Calculated properties

Mg at the Ti position (next to 1 Al, 12 Fe and 3 Ti) in Ti3Fe8Al [#156] (on 1 of 9 sublattice sites) was studied in DFT-PBEsol, where its N(E) within ~0.4 eV of EF equals 1.117 states/eV per atom, its spin polarization ratio near the Fermi energy equals -3.48 %, its net spin magnetisation per cell equals 22.82 μ_B and its maximum spin magnetic moment on a single atom equals 1.356 μ_B.
Within DFT-PBEsol, Li at the Mn position in L12 MnPt3 [#221] (on 1 of 8 sublattice sites) is found to have a N(E) within ~0.4 eV of EF of 0.833 states/eV per atom, a spin polarization ratio near the Fermi energy of 32.43 %, a net spin magnetisation per cell of 28.62 μ_B and a maximum spin magnetic moment on a single atom of 3.760 μ_B.
Within DFT-PBEsol, a neutral La-on-In antisite defect in LaPd9In2 [#123] (24 atoms per supercell) is found to have a N(E) within ~0.4 eV of EF of 0.532 states/eV per atom.
Within DFT-r2SCAN, Hf8C4N [#166] is found to have a N(E) within ~0.4 eV of EF of 0.338 states/eV per atom.
Within HISS, Re at the Hf position in Hf2Ge [#140] (on 1 of 16 sublattice sites) is found to have a N(E) within ~0.4 eV of EF of 0.318 states/eV per atom.
Within HISS, As at the Ge position (site 1 of 4) in Ge2Si3C2 [#160] (on 1 of 12 sublattice sites) is found to have a N(E) within ~0.4 eV of EF of 0.087 states/eV per atom.
Within SG4, SnPtTe4 [#10] is found to have a N(E) within ~0.4 eV of EF of 0.398 states/eV per atom and an alloy formation enthalpy from the P-3m1 parent compounds PtTe2 and SnTe2 of -2.725 meV atom⁻¹.
AgNi2VS4 [#111] was studied in DFT-PBEsol, where its N(E) within ~0.4 eV of EF equals 0.699 states/eV per atom, its spin polarization ratio near the Fermi energy equals -24.26 % and its maximum spin magnetic moment on a single atom equals 0.495 μ_B.
Within r2SCAN+rVV10, W at the Cr position (12-fold site) in Cr23C6 [#225] (on 1 of 23 sublattice sites) is found to have a N(E) within ~0.4 eV of EF of 0.782 states/eV per atom.
Sb at the As position (site 2 of 2) in Y8GeAs4S3 [#166] (on 1 of 8 sublattice sites) was studied in OFR2, where its N(E) within ~0.4 eV of EF equals 0.242 states/eV per atom.
Within r2SCAN+SOC, Sc2C [#164] is found to have a N(E) within ~0.4 eV of EF of 0.741 states/eV per atom.
Within DFT-r2SCAN, B substituting for N (site 2 of 2) in Ti7C3N4 [R-3m] (25% B) is found to have a N(E) within ~0.4 eV of EF of 0.334 states/eV per atom.